crystal & symmetry & theory & non-SOC r2SCAN band gap [eV] \\
\hline
NaBa$_{4}$Re$_{3}$O$_{12}$ (sodium barium rhenium oxide) & Im$\bar{3}$m & r2SCAN & 0.63 \\
Sr$_{2}$CaAl$_{2}$P$_{4}$ (strontium calcium aluminum phosphide) & C2/m & r2SCAN & 0.71 \\
KBC$_{9}$N$_{3}$F$_{5}$ & P2$_{1}$/c & r2SCAN & 4.36 \\
Na$_{3}$In$_{3}$SnS$_{8}$ (sodium indium tin sulfide) & R$\bar{3}$m & r2SCAN & 1.93 \\